DFT results

Task: estimate the PBEsol+DMFT result for tetragonal Fe4Ga4N (space group I4/mmm).
Answer: computed band-gap energy 0.00 eV

Q: What does LDA+SOC give for the (110) surface of Y2TeSe (space group P4mm) (11.6 Å film)?
A: The surface energy is 0.54 J/m^2.

Q: What does hybrid DFT (HSE06) give for a neutral F interstitial in Cd4Zn4SSe7 (space group P3m1) (48-atom cell, from the pure elements) (remark: doubtful: it includes the strain energy of another functional's geometry)?
A: The E_form is -1.14 eV.

Q: What does r²SCAN+rVV10 give for orthorhombic AlAuGaMnRh2Ti2 (space group I2_12_12_1)?
A: The density of states N(E) averaged over approximately EF ± 0.4 eV is 0.376 states/eV per atom and the ΔE_mix vs. P-4m2 Ti2MnRh2AuGa2 and P-4m2 Ti2MnRh2AuAl2 is -0.562 meV atom⁻¹.

Q: What does DFT-PBEsol give for hexagonal AgAu3(11-20) surface (space group P-6m2) (8.6 Å thick film)?
A: The E_vac − EF is 4.86 eV.

Q: What does DFT (r2SCAN) give for rhombohedral Be6NiZn(11-20) surface (space group R-3m) (3.7 Å thick film)?
A: The surface energy is 1.74 J/m^2.

Q: What does r²SCAN+rVV10 give for an As-for-In substitution (As_In) (site 1 of 2) in rhombohedral In3Te4 (space group R-3m) (1 out of 12)?
A: The unit-cell edge length a is 4.268 Å, the lattice parameter c is 40.82 Å, the average distance from the dopant site to its 6 nearest neighbors is 2.950 Å and the relative change in mean atomic volume is -0.776 %.

Q: What does r²SCAN+SOC give for BaGaSbF (space group P4/nmm)?
A: The computed band-gap energy is 0.00 eV.

Task: estimate the DFT-PBEsol result for tetragonal SiTaZr(001) surface (space group I4/mmm) (7.3 Å thick film).
Answer: surface energy 1.91 J/m^2

Task: estimate the HISS result for the (001) surface of LiYF4 (space group I41/a) (5.3 Å film).
Answer: E_vac − E_CBM 1.30 eV

Task: estimate the PBEsol+DMFT result for a Sb-for-Al substitution (Sb_Al) (site 2 of 2) in D022 vanadium trialuminide (1 out of 27).
Answer: largest persistent d-electron local moment in the paramagnet 0.246 μB and highest instantaneous on-site magnetic moment of the d electrons 1.878 μB

Task: estimate the hybrid DFT (HSE06) result for PdNiF2 (space group R-3m).
Answer: net magnetic moment μ 0.53 μB per atom

Q: What does DFT-PBEsol give for a Sr-for-Bi substitution (Sr_Bi) (6-fold site) in triclinic bismuth orthoniobate (25% Sr substitution) (remark: doubtful: the moment doesn't fit the electron count, so bands are partly filled on this k-mesh)?
A: The net magnetic moment of the simulation cell (spin only) is 0.556 μB and the largest on-site spin moment is 0.077 μB.

Q: What does DFT (r2SCAN) give for orthorhombic BHf2N(001) surface (space group Cmcm) (9.5 Å thick film)?
A: The surface energy is 2.72 J/m^2.

Task: estimate the DFT (r2SCAN) result for a neutral Te monovacancy (V_Te) in orthorhombic CoGeTe (space group Pbca) (24-atom supercell, elemental reference states).
Answer: E_form 2.88 eV

Q: What does DFT (r2SCAN) give for a neutral Ba vacancy in BaCuBiAs (space group P4/nmm) (32-atom cell)?
A: The mean outward NN displacement Δr around the defect is -0.041 Å and the maximum change in position of a host atom is 0.160 Å.

Q: What does DFT (r2SCAN) give for tetragonal Ag2AlY3(110) surface (space group P4/mmm) (10.1 Å thick film)?
A: The density of states N(E) averaged over approximately EF ± 0.2 eV is 0.810 states/eV per atom.

Task: estimate the DFT-PBEsol result for a Sn-for-As substitution (Sn_As) (next to 4 In) in monoclinic As3GaIn6P4 (space group Cm) (1 out of 9).
Answer: energy of substitution 1.37 eV

Task: estimate the DFT (r2SCAN) result for neutral antisite In on the Sr sublattice (In_Sr) (site 1 of 2) in tetragonal In12ScSr3 (space group P4/mmm) (32-atom supercell, elemental reference states) (remark: doubtful).
Answer: E_form 1.76 eV

Task: estimate the BEEF-vdW result for cubic Nb3Rh (space group Fm-3m) (remark: doubtful: it includes the strain energy of another functional's geometry).
Answer: ΔEf -0.21 eV per atom

Q: What does DFT-PBEsol give for tetragonal CuTaZn2(110) surface (space group P4/mmm) (3.9 Å thick film)?
A: The E_vac − EF is 4.31 eV.

Q: What does r²SCAN+D3(BJ)-ATM give for a neutral O vacancy in LaLuCu2O2Se2 (space group P4mm) (32-atom cell) (remark: doubtful)?
A: The computed largest gap near EF is 0.626 eV.

Q: What does EAM (force field) give for tetragonal AgCu3(100) surface (space group P4/nmm) (5.5 Å thick film)?
A: The surface energy is 1.24 J/m^2.

Q: What does DFT-PBEsol give for monoclinic Co3Ni2O8 (space group C2/m)?
A: The lowest optical phonon frequency at Γ (imaginary shown as negative) is 166.9 1/cm.